formula & symmetry & case & functional & remark & result \\
\hline
Ge2 N4 Si1 & No. 11 & - & PET-OMat-S+D3(BJ) (machine-learned potential) & - & volume per atom 12 Å^3/atom \\
O8 Ta2 Ti1 V1 & No. 10 & - & PET-OMat-S (machine-learned potential) & - & volume per atom 12 Å^3/atom \\
Ir1 Ni1 & No. 123 & - & PBEsol & - & theoretical energy band gap 0.0 eV \\
Ga3 Zr1(100) surface & No. 139 & 3.9 Å film & LDA & doubtful: it includes the strain energy of another functional's geometry & surface energy 1.7 J/m^2 \\
Ga1 In1 P1 Sb1 & No. 25 & neutral In$_{P}$ defect, 32-atom cell & PBEsol & - & mean outward relaxation of the nearest neighbours around the defect 0.183 Å; largest atomic shift in the host crystal 0.306 Å \\
Ge7Si & Amm2 & neutral Ge-on-Si antisite, 32-atom cell & HSE06 & - & theoretical largest eigenvalue gap in the neighborhood of the Fermi level 0.821 eV; theoretical ε(lowest unoccupied) − ε(highest occupied) 0.821 eV \\
ordered Sc$_{0.5}$Al$_{0.5}$N(001) surface & No. 141 & 6.3 Å film & PBE & - & E$_{vac}$ − E$_{VBM}$ 3.7 eV \\
Ca1 O6 Pb1 Ti2 & No. 121 & - & SevenNet-l3i5+D3(BJ) (machine-learned potential) & - & volume per atom 12 Å^3/atom \\